Computed values

Formula	Space group	Functional	L* value	CIELAB a*	b* (CIELAB color)	Chroma in the CIE L*a*b* colour space
Ti4GaC2	Cmcm	r2SCAN	75	-3	2	4
FeTi4	I4/mmm	r2SCAN	79	-1	0.00	1